Calculated properties

V_O defect in amorphous In-Ga-Zn oxide, In/Ga/Zn = 2/1/1, site-averaged; HISS (remark: a learned potential made the glass; not checked against measurements; some of its traps are shallow in r2SCAN, and may ionise in a larger cell); trap depth E_c − E_t (2+/0): 0.05 eV; position of the +2/0 charge-state transition below the conduction band bottom, once each charge state has taken any downhill hop: -0.13 eV; trap depth of ε(+2/0) below the CBM, no hop between the two charge states: 0.32 eV
amorphous phase of In-Ga-Zn-O with 10:1:1 cation stoichiometry, O atom (bonded to 4 In; 3.41 Å from the defect) at an O vacancy (charge 0; the missing O was bonded to 4 In; nearest metals In at 1.9 Å, In at 2.1 Å, In at 2.3 Å, In at 2.3 Å and In at 3.4 Å); HSE06 on r2SCAN geometries (remark: such values missed their lab check; a learned potential made the glass); ¹⁷O QCC (C_Q): 2.57 MHz
monoclinic HfO2 (P21/c), Pb on Hf's site; HSE (remark: spin-orbit coupling matters here, and is left out; the host's gap may be too narrow); trap level E_t − E_v (0/2-): 3.19 eV; trap depth E_c − E_t (0/2-): 2.49 eV
orthorhombic Hf0.5Zr0.5O2(100) on amorphous SiO2, O atom (bonded to 2 Hf at 1.99 to 2.54 Å and 1 Zr at 2.04 Å; 2.7 Å from the defect's centre; 3.1 Å into the orthorhombic Hf0.5Zr0.5O2 from the interface) at an O vacancy (charge -2; 5.7 Å into the orthorhombic Hf0.5Zr0.5O2 from the interface) in a stack; HSE (remark: one small model of the interface; the alloy is an ordered stand-in); IAO partial charge on O in the ground state: -0.76 e
hexagonal AlN (P6_3mc), Al-site In at an IDB* on the (10-10) plane, charge state 0; r²SCAN; QTAIM charge of In in the site adjacent to the fault plane: 1.56 e; shortest interatomic distance from In at the site adjacent to the fault plane (closest site): 2.067 angstrom; indium Bader net charge away from the fault (bulk-like site): 1.56 e; shortest interatomic distance to In at a site far from the fault: 2.089 angstrom; defect relaxation volume away from the fault, in the bulk-like region: 8.9 Å³
gas-phase reaction Al(CH3CH(CH3)O)(CH3)2 + SiH(OSiH3)3 → Al(Si(OSiH3)3)(CH3)2 + CH3CH(CH3)OH, second reactant: a molecular model of a hydride; surface modeled: silica; PBE0-D3(BJ)//ωB97X-D3(BJ) (remark: not checked against measurements; another of the model's groups binds in the highest saddle, which may lie too low); ΔH_TS (298 K, singlet, step 1 of 2, vs. separated reactants): 58.9 kJ/mol
the reaction H2O* + O* → 2 OH* on Si-terminated TaSi2(10-12); rev-vdW-DF2; d_TS(O-H), breaking bond: 1.19 angstrom; TS H···O distance (bond formation): 1.25 angstrom; modulus of the imaginary harmonic frequency of the transition structure on a rigid slab: 617 cm^-1; net Bader charge of the adsorbate at the transition state: -1.46 e; zero-point energy correction to the forward activation energy: -0.09 eV
In_4 on 2D hexagonal BN (monolayer), energetically preferred flat adsorption geometry; r2SCAN+rVV10; minimum In–In distance within the cluster: 2.95 angstrom; minimum distance to surface N atoms: 3.35 angstrom; overall charge state of the cluster from Bader charge analysis: 0.10 e; sum of the Hirshfeld spin moments of the cluster atoms: 0.0 μ_B; adhesion energy relative to the free cluster frozen in its supported geometry (positive = bound): 0.72 eV
1,5-cyclooctadiene adsorbed on α-cristobalite SiO2(101) with 4.9 single silanols per nm², coverage 0.61 × 10¹⁴ cm⁻², molecular state; r2SCAN+rVV10; surface distortion energy: 0.18 eV; ΔE_def of the adsorbate: 0.01 eV; interaction energy of adsorbate and substrate frozen in their adsorbed geometries: -0.95 eV; non-local van der Waals contribution to the adsorption energy: -0.37 eV
isolated slab with 5 metal-atom layers built from bulk P21/c ZrO2 in the (111) orientation, surface loading of 1 H2O for every 49 Å² of each face; r2SCAN+rVV10 (remark: not checked against measurements); expansion (+) or contraction (−) of the 1–2 cation layer spacing relative to bulk (numbering starts at the outermost layer, both faces averaged): 0.2 %; expansion (+) or contraction (−) of the 2–3 cation layer spacing relative to bulk (numbering starts at the outermost layer, both faces averaged): 0.3 %
amorphous phase of In-Ga-Zn-O with 2:2:1 cation stoichiometry, O atom (bonded to 1 In, 2 Ga and 1 Zn; 3.41 Å from the defect) at interstitial H (charge -1; as a hydroxyl; nearest metals Zn at 2.5 Å, In at 2.6 Å, In at 2.6 Å, Zn at 2.9 Å and Ga at 3.0 Å); r²SCAN (remark: such values missed their lab check; a learned potential made the glass; metals trap two of the electrons, and in HSE06 such forms are almost never as stable as charge +1; includes a lasting rearrangement of the glass); ¹⁷O QCC (C_Q): 4.46 MHz; quadrupolar asymmetry parameter η_Q: 0.74
lone tin adatom on suspended monolayer 1H-MoS2 with one Mo and three of its coordinating S atoms missing, cut from the upper surface, at the transition state for crossing the sheet; r2SCAN+rVV10; atom height above the monolayer mid-plane: 1.29 angstrom; electrons lost by Sn according to Bader charge analysis: 0.58 e; Hirshfeld moment on Sn: 0.28 μ_B; total magnetic moment: 2 μ_B; d_min(Sn–S): 2.61 angstrom; d_min(Sn–Mo): 2.80 angstrom
gaseous MnS⁺, quintet, cation of: manganese monosulfide; ωB97X-D3(BJ); Hirshfeld charge on Mn: 0.95 e; Hirshfeld charge on S: 0.04 e; Hirshfeld atomic spin population of manganese: 4.68; Hirshfeld atomic spin population of sulfur: -0.68
the reaction CH3NHCHCH2* → CH3NHCCH2* + H* on Co/Si-terminated CoSi(100); harmonic transition-state theory on optB88-vdW//rev-vdW-DF2 (remark: the same calculation in rev-vdW-DF2 missed its lab check on barriers); log10 of the rate constant of the forward reaction in s⁻¹ at 200 °C: 5.6; log10 of the rate constant of the forward reaction in s⁻¹ at 300 °C: 7.1; log10 of the rate constant of the forward reaction in s⁻¹ at 400 °C: 8.1; lg(k_rev/s⁻¹) at 300 °C, site-normalised, unit coverages: 9.3; log₁₀ of the surface reaction probability per collision from the gas phase at 300 °C: 0.0
a Ga dangling bond (backed by three N) with added OH near the interface of SiO2 on the polar faces of GaN, 0.7 Å into the GaN from interface 1, the Ga face, (0001), of GaN against SiO2; HSE (remark: one site in one model; the site was built around H, so may be tight; a lower structure may be missing; the defect moves or rebonds away from this site; not checked against measurements); passivation reaction energy (negative if exothermic) exchanging atoms with O2 molecules and H2 molecules (Fermi level at mid-gap of GaN): -3.85 eV; passivation reaction energy (negative if exothermic) from H2O, releasing 1/2 H2 (Fermi level at mid-gap of GaN): -1.23 eV
Si, Ge interstitial, charge +1, spin 1/2, about C3v symmetry, nucleus: Si with 4 Si at 2.35 to 2.38 Å, 5.09 Å from the atom with the most spin; DD-PBE0 on HSE06 geometries (remark: this charge is never the stable one; probably depends on the cell's size); atomic spin population (Voronoi partitioning): 0.028 electrons